Calculated properties

* amorphous Al$_{2}$O$_{3}$ with 7.2 OH per 100 Å² of surface, reaction MoCl5 → MoCl4* + Cl* at a full inhibitor layer of pivalic acid (bound by tBuCOOH + OH* → C5H9O2* + H2O; 3.6 per nm²), less one molecule per cell,, cell footprint 1.11 nm², gas pressure set to 10 Pa: transition-state theory on rev-vdW-DF2//r²SCAN+rVV10 (remark: not checked against measurements; from a constrained structure, not a true saddle; one patch of a glass that a learned potential made; the constraint may raise the top; the slab has a lower form; with estimated vibrations) k$_{B}$ T² d ln k/dT for the reaction from the adsorbed state at 400 °C 0.79 eV, log10 k$_{fwd}$ (k$_{fwd}$ in s⁻¹, adsorbed reactant) at 400 °C 4.4, log10 of the reaction probability at 400 °C -7.9